Computed values

Q: What does B2GP-PLYP-D3(BJ)//ωB97X-D3(BJ) give for the gas-phase dissociative electron attachment e⁻ + SiH2(OMe) → SiH(OMe)⁻ + H (remark: not checked against measurements)?
A: The reaction threshold energy from thermochemistry at 0 K is 2.00 eV.

Task: estimate the LDA on PBEsol geometries result for oxygen atoms inserted at random interstitial positions in CuAl2 (copper dialuminide) (I4/mcm) (6.2 for every 100 atomic sites of the perfect crystal).
Answer: electronic density of states at the Fermi energy, N(E_F) 0.29 states/(eV atom)

Task: estimate the ωB97M-V//ωB97X-D3(BJ) result for the gas-phase dissociation Ga(C5Me5) → Ga + C5Me5 (remark: not checked against measurements).
Answer: D_0 3.34 eV

Q: What does scalar-relativistic r2SCAN give for an isolated neutral Xe–Cs atom pair (collision: head-on, energy: CM frame, electronic state: lowest found) (remark: not checked against measurements)?
A: The distance of closest approach r_0 at E = 1 eV is 2.958 Å, the distance of closest approach r_0 at E = 3 eV is 2.596 Å, the distance of closest approach r_0 at E = 10 eV is 2.184 Å, the distance of closest approach r_0 at E = 30 eV is 1.803 Å, the distance of closest approach r_0 at E = 100 eV is 1.384 Å and the distance of closest approach r_0 at E = 300 eV is 1.049 Å.

Task: estimate the TASK on r2SCAN+rVV10 geometries result for a shorted capacitor of polar (Pca21) Hf0.5Zr0.5O2 (001) between Mo(110) electrodes (8 cation planes thick, ordered alloy, bcc Mo strained to fit the film, abrupt single-domain model, polarization counted from cubic fluorite, with 1/2 H added for each outermost cation at its top interface, polarized toward the top interface) (remark: not checked against measurements).
Answer: electron barrier shift ΔΦ_e at the upper interface (nonstoichiometric minus stoichiometric) 0.44 eV

Q: What does DFT (r2SCAN) give for a Zn atom (with a share of the trapped electrons; neighbours O at 1.89, 2.00 and 2.20 Å; nearest metal Ga at 2.35 Å; 4.73 Å from the defect) at interstitial H (charge -1; as a hydroxyl; nearest metals Zn at 2.4 Å, Zn at 2.4 Å, Zn at 2.4 Å, Ga at 2.9 Å and Zn at 2.9 Å) in amorphous Ga-Zn oxide (Ga:Zn = 1:5) (remark: not checked against measurements; a learned potential made the glass; metals trap two of the electrons, and in HSE06 such forms are almost never as stable as charge +1; without the cell's charged background, about 0.2 eV higher per unit of positive charge; with the core hole its sign may differ)?
A: The initial-state contribution to the Zn 1s binding energy shift from the average over Zn atoms in the defect-free film is 0.09 eV and the Zn 1s BE shift (initial state only, same atom, defective minus pristine) is -0.12 eV.

Task: estimate the r2SCAN ΔSCF on r2SCAN+rVV10 geometries result for a surface Ti atom (bonded to 5 N, and to O of the adsorbate; 0.5 Å above the adsorbate-free surface's top heavy atom) beside the adsorbed product of the step RuO4 → RuO3* + O* on pristine TiN(100) (at a coverage of 0.86/nm²) (remark: its lab check passed, but had no case like this; may be in another magnetic state; its calibration, in a metal, may not carry over; the product may have lower forms; may include a change of magnetic state).
Answer: Ti 2p3/2 core-level binding energy relative to E_F (calibrated against one experimental peak) 454.61 eV

Task: estimate the r2SCAN+rVV10 result for the reaction OH* + OctPO3H2 → C8H18O3P* + H2O (OctPO3H2 = octylphosphonic acid) on a-Al2O3 (7.2 OH/nm²) (lateral cell area: 2.22 nm²) (remark: one patch of a glass that a learned potential made; other bonds change too; the path is probably at a poor site; the slab has a lower form).
Answer: newly formed Al-O bond length in the product 2.01 Å

Task: estimate the r2SCAN + defect scattering theory result for a Mo-on-Si antisite (Mo_Si) in MoSi2 (molybdenum disilicide) (I4/mmm) (remark: not checked against measurements; only the initial slope, as a whole at.% may add far less; may not be converged with the cell's size; it's magnetic in only some functionals).
Answer: average residual resistivity per at.% over crystal directions, dilute limit 39.4 μΩ cm per at.%, dρ_0,a/dc (c → 0) 42.1 μΩ cm per at.% and out-of-plane (c-axis) residual resistivity per at.%, dilute limit 34.2 μΩ cm per at.%

Task: estimate the PBE0-D3(BJ)//ωB97X-D3(BJ) result for the gas-phase dissociative ionization e⁻ + ZrHF → ZrF + H⁺ + 2 e⁻ (remark: not checked against measurements; a ground state's spin is unsure).
Answer: reaction threshold energy from thermochemistry at 0 K 16.77 eV

Task: estimate the LAK on r2SCAN geometries result for an In atom (with a share of the trapped electrons; neighbours O at 2.10, 2.16, 2.20 and 2.56 Å; nearest metal In at 2.83 Å; 5.02 Å from the defect) at interstitial H (charge -1; as a hydroxyl; nearest metals Ga at 2.4 Å, Zn at 2.6 Å, Zn at 2.8 Å, In at 2.9 Å and Ga at 3.0 Å) in amorphous In-Ga-Zn-O (In:Ga:Zn = 4:2:3) (remark: such values missed their lab check, which had only other elements; a learned potential made the glass; metals trap two of the electrons, and in HSE06 such forms are almost never as stable as charge +1).
Answer: ¹¹⁵In NMR quadrupolar coupling parameter C_Q -185 MHz and electric-field-gradient (EFG) asymmetry η 0.65

Q: What does r2SCAN+rVV10 give for tetragonal (P42/nmc) Hf0.5Zr0.5O2 with Y on 6.25% of the cation sites and compensating vacancies on 1.56% of the O sites (clamped to the polar phase's (111) plane at -2% biaxial strain, in its own lowest orientation, one quasi-random Hf15Zr15Y2O63 cell) (remark: this method missed its lab check; the tetragonal cell is distorted, and is tetragonal only on average)?
A: The relative energy with respect to the ferroelectric Pca2_1 film is -1.6 meV per formula unit.

Q: What does HSE06 on r2SCAN geometries give for Si (Fd-3m) with Bi on 1.56% of the Si sites (7.7×10²⁰ cm⁻³) (periodic array of neutral dopants, at the undoped r2SCAN lattice, no spin-orbit coupling) (remark: not checked against measurements)?
A: The electron–dopant scattering potential (rms matrix element × cell volume) for states 0.58 Å⁻¹ apart and 0.04 eV from the band edge is 42 eV Å³.

Task: estimate the DFT (r2SCAN) result for a Zn atom (bonded to 4 O at 1.88 to 2.04 Å) in amorphous In-Ga-Zn-O (In:Ga:Zn = 5:1:6) (sample 1, generated by quenching, no defect introduced) (remark: such values missed their lab check; a learned potential made the glass; the sign means little, as η is near 1).
Answer: zinc-67 quadrupolar coupling C_Q -19.8 MHz and electric-field-gradient (EFG) asymmetry η 0.92

Task: estimate the RPBE ΔSCF on r2SCAN+rVV10 geometries result for a surface Ru atom (bonded to 9 Ru, and to Cl of the adsorbate; level with the adsorbate-free surface's top heavy atom; one of 4 alike) beside intact adsorbed TaCl5 on Ru(0001) (clean surface) (at a coverage of 0.99/nm²) (remark: its lab check passed, but had no case like this).
Answer: Ru 3d5/2 core-level binding energy relative to E_F (calibrated against one experimental peak) 279.67 eV and binding energy offset of the ruthenium 3d5/2 photoemission peak from the substrate's own peak -0.33 eV

Task: estimate the r2SCAN+rVV10+SOC result for In on Ga's site in free-standing monolayer GaS (remark: such values missed their lab check).
Answer: (1-/0) CTL above the VBM 3.19 eV, (1-/0) CTL below the CBM -0.38 eV and absolute (0/-1) transition level (vacuum level = 0) -3.30 eV

Q: What does HSE06 on r2SCAN geometries give for a Zn atom (bonded to 5 O; 3.00 Å from the defect) at interstitial H (charge -1; as H on metal; nearest metals In at 1.8 Å, In at 2.0 Å, Ga at 2.7 Å, Zn at 2.7 Å and Zn at 3.0 Å) in a-InGaZnO4 (remark: such values missed their lab check; a learned potential made the glass; usually not the lowest form at this charge; includes a lasting rearrangement of the glass)?
A: The zinc-67 quadrupolar coupling C_Q is 30.4 MHz.

Q: What does DD-RSH-CAM give for a B interstitial (B_i) in B-tantalum pentoxide (remark: a lower state may be missing; a less sure level; this method missed its lab check)?
A: The (2+/3+) CTL above the VBM is 4.72 eV, the (2+/3+) CTL below the CBM is 0.93 eV, the (1+/2+) CTL above the VBM is 5.48 eV and the (1+/2+) CTL below the CBM is 0.18 eV.

Task: estimate the transition-state theory on optB88-vdW//r2SCAN+rVV10 result for tetrakis(dimethylamido)zirconium adsorbed on a full inhibitor layer of acetic acid (bound by AcOH + OH* → C2H3O2* + H2O; 3.4 per nm²), less one molecule per cell, on a-SiO2 (4.1 OH/nm²) (lateral cell area: 1.45 nm²) (remark: not checked against measurements; one patch of a glass that a learned potential made; the slab has a lower form; with estimated vibrations).
Answer: log10 of the molecular desorption rate constant in s⁻¹ at 150 °C 9.3 and log10 of the molecular desorption rate constant in s⁻¹ at 250 °C 11.8

Task: estimate the PBEsol on r2SCAN geometries result for an added Al atom in a-Pd80Si20 (relaxed from the largest voids, site-averaged) (remark: the same calculation in r2SCAN missed its lab check; a learned potential made the glass; other atoms move most in some hops; single hops understate the barrier to diffusion).
Answer: lowest single-hop migration barrier 0.64 eV

Task: estimate the binary-encounter-Bethe (BEB) theory on Hartree-Fock orbitals with an ωB97M-V threshold result for gaseous Zr(NMe2)(OH) (name: (dimethylamido)(hydroxo)zirconium) (remark: not checked against measurements; Hartree-Fock's electronic state may differ from DFT's; a ground state's spin is unsure; spin-contaminated).
Answer: maximum total electron ionization cross section σ_max 14.8 Å² and electron energy at the ionization cross section maximum 72 eV

Task: estimate the DD-RSH-CAM result for Si on Sb's site in orthorhombic Sb2Se3 (Pnma) (on the 4c site with 5 Se neighbours at a mean 2.84 Å) (remark: a lower state may be missing; this method missed its lab check).
Answer: upper limit of the stable charge-state range 1 e

Q: What does ωB97X-D3(BJ) give for gaseous SnH3(NHtBu)⁻ (doublet, anion of: (tert-butylamido)trihydridotin) (remark: the ion is at best metastable)?
A: The widest H–Sn–N angle is 168 °.

Q: What does r2SCAN-D4/SMD//B3LYP-D4 give for the aqueous cleavage of the Si-H bond of Si(OSiH3)3-H (a cluster model of silicon's native oxide) by water (helped by ethylenediamine) (3 further explicit waters, etchant at 1 mol/L, associative path) (remark: this method missed its lab check; the change with temperature is unreliable)?
A: The decadic logarithm of the Eyring–Polanyi rate per bond in s⁻¹ at 80 °C with etchant at 1 mol dm⁻³ is 4.5.

Q: What does ωB97X-D3(BJ) give for the transition state of the gas-phase reaction HfCpCl3 + Si(CH3)(OSiH3)3 → Hf(CH3)CpCl2 + SiCl(OSiH3)3 (singlet path; second reactant: a molecular model of a methyl; surface modeled: a low-k organosilicate) (remark: another of the model's groups binds in the highest saddle, which may lie too low)?
A: The Si-Cl distance (forming bond) is 2.07 Å and the MBO of the forming Si–Cl bond is 1.04.

Task: estimate the DFT (r2SCAN) result for oxygen interstitial close to the amorphous HfO2/amorphous In3GaZn2O8 interface (1.8 Å into the amorphous In3GaZn2O8 from interface 1, bonded to 1 Hf + 1 O at charge +2, bonded to 1 Hf + 2 Zn at charge -2) (remark: one site in one model; the glass itself may hold the carrier; its depth differs with its charge; the same calculation in HSE06 missed its lab check).
Answer: (0/-2) charge transition level above the VBM of amorphous In3GaZn2O8 0.65 eV

Task: estimate the r2SCAN+SOC + Boltzmann transport with a constant mean free path result for hexagonal YPdAl (P-62m) (DFT-r2SCAN optimised crystal structure) (remark: the same calculation in r2SCAN missed its lab check; may not be converged; so anisotropic that a polycrystal's value can lie far from the mean).
Answer: initial slope dρ_H/dB of the ordinary Hall resistivity for B ∥ a at 295 K (negative if electron-like) 0.706 ×10⁻¹⁰ m³/C, ordinary part of the weak-field Hall coefficient at 295 K for H//c (R_H < 0 if electron-like) 0.498 ×10⁻¹⁰ m³/C and ordinary Hall effect (OHE) coefficient averaged over orientations at 295 K (weak field, negative for electrons) 0.637 ×10⁻¹⁰ m³/C

Q: What does PBEsol on r2SCAN geometries give for shear displacement by [010] across the (201) plane in Cu3Ge (copper germanide) (Pmmn) (interplanar spacing at the slip plane 1.47 Å, lattice parameters b < c < a) (remark: not checked against measurements)?
A: The γ_us (normal relaxation only) is 1302 mJ/m².

Q: What does rev-vdW-DF2 give for the reaction CH2NH* → CHNH* + H* on Si-terminated MnP-type RhSi(011) (axes b < a < c) (remark: this method missed its lab check)?
A: The energy barrier for the surface reaction from the adsorbed initial state is 0.70 eV and the E_TS relative to the gas-phase reactant is -0.80 eV.

Task: estimate the LDA on r2SCAN geometries result for the I2 stacking fault on (0001) in CdSe (P63mc).
Answer: −eΔφ across the fault, going toward the cation face (φ = electrostatic potential) -0.038 eV

Q: What does DFT (r2SCAN) give for an O atom (bonded to 1 Ga and 2 Zn; 2.81 Å from the defect) at an O vacancy holding one H (charge -1; as H on metal; the missing O was bonded to 1 In, 1 Ga and 2 Zn; nearest metals Zn at 2.0 Å, Ga at 2.0 Å, In at 2.1 Å, Zn at 2.3 Å and Zn at 3.4 Å) in amorphous In-Ga-Zn-O (In:Ga:Zn = 1:1:2) (remark: such values missed their lab check; a learned potential made the glass; it may ionize in a larger cell; metals trap two of the electrons, and in HSE06 such forms are almost never as stable as charge +1)?
A: The C_Q (e²qQ/h) of ¹⁷O is 4.78 MHz and the electric-field-gradient (EFG) asymmetry η is 0.53.

Q: What does DFT (r2SCAN) give for carbon displaced off-center from the aluminum lattice site in OsAl (Pm-3m)?
A: The relaxation volume in a 216-site supercell is -1.4 Å³, the minimum interatomic distance between the defect atom and Os is 2.03 Å, the Δr(C), displacement of the defect atom from the site centre is 1.21 Å and the QTAIM charge of the C defect atom is -1.05 e.